{"compound": "In2Cu3SnSb3", "space_group": "Cm, No. 8", "system": "ε_[010] = +1.5%, uniaxial", "method": "DFT-PBEsol", "computed band gap [eV]": 0.00}